DFT results

formula  case  functional  remark  result
loss of a C atom from CCHCHC(C)CHC* to the Ru(0001) surface, leaving CCHCHCCHC* + C*  -  harmonic transition-state theory on r2SCAN+rVV10//rev-vdW-DF2  the same calculation in rev-vdW-DF2 missed its lab check on barriers  log₁₀ of the forward rate constant kf (s⁻¹) at 200 °C 2.4; log₁₀ of the forward rate constant kf (s⁻¹) at 300 °C 4.3; log₁₀ of the forward rate constant kf (s⁻¹) at 400 °C 5.7; 300 °C reverse rate constant per site at unit coverages, log10(k/s⁻¹) 1.3
vacant O site in amorphous In–Ga–Zn oxide (In:Ga:Zn = 1:2:1)  mean over 4 sites with 1 In + 2 Ga + 1 Zn around the O site, Fermi level at the conduction band minimum, against ½O2  HSE06 hybrid DFT  a learned potential made the glass; not checked against measurements  formation energy at charge 0 3.56 eV